Calculated properties

| Compound | Symmetry | Case | Method | Remark | Result |
|---|---|---|---|---|---|
| GaAl₂BAs₄ | #160 | Al_As⁰ (next to 1 Al and 3 B), cell size N_atoms = 32 | LDA | doubtful: the moment doesn't fit the electron count, so bands are partly filled on this k-mesh | total spin magnetic moment of the cell 0.899 μB; maximum spin magnetic moment on a single atom 0.171 μB |
| trirutile-type MgBi₂O₆ | - | Li_Bi, 1/8 substitution | r2SCAN+rVV10 | - | substitution energy E_sub 5.7 eV |
| CrMnCoSi | #216 | - | r2SCAN | doubtful | VRH shear modulus G 38.59 GPa; VRH Young's modulus 108.3 GPa; single-crystal elastic constant C11 198.5 GPa; single-crystal elastic constant C12 180.0 GPa; single-crystal elastic constant C44 89.08 GPa; νH 0.403 |
| CsGdMnSe₃ | #63 | Sb_Se (next to 2 Mn), 1/18 substitution | r2SCAN | not the ground state | total spin magnetic moment of the cell 71 μB; maximum spin magnetic moment on a single atom 7.071 μB |
| ZrTi₂SnSe₈ | #12 | Va_Se⁰ (next to 1 Sn, 1 Ti and 1 Zr), 36-site supercell, all Δμ = 0 relative to the elemental phases | LDA | - | formation enthalpy 1.3 eV |
| Na₂AcYS₄ | #10 | P_S (next to 2 Ac, 3 Na and 1 Y), 1/16 substitution | HSE06 | - | calculated largest eigenvalue gap in the neighborhood of the Fermi level 1.466 eV; calculated HOMO-LUMO energy gap ΔEHL 0.979 eV; total spin magnetic moment of the cell 1 μB |
| La3Pt2Ge4 | C2/m | (010) surface, 8.7 Å film | PBEsol | - | γ_surf 1.3 J m-2 |
| Ga4NPAs2 | Pmm2 | C substituting for N, 1 in 4 | r2SCAN | - | substitution energy E_sub 1.8 eV |
| Cr₅Al (101) | #123 | film 10.9 angstroms in thickness | PBEsol | doubtful | near-Fermi-level density of states (DOS, window half-width ≈ 0.2 eV) 0.803 states/eV per atom; spin polarisation in the vicinity of the Fermi level 3.90 %; maximum spin magnetic moment on a single atom 2.356 μB |
| LaPdGa | #187 | Hg_Ga, 1/12 substitution | LDA | - | near-Fermi-level density of states (DOS, window half-width ≈ 0.4 eV) 0.770 states/eV per atom |
| scrutinyite-type SnO₂ | - | Be_Sn, 1/8 substitution | PBEsol | - | total spin magnetic moment of the cell 2 μB; maximum spin magnetic moment on a single atom 0.516 μB |
| InAlSb2 | P-4m2 | (100) surface, 6.7 Å film | r2SCAN | - | calculated band gap 0.3 eV |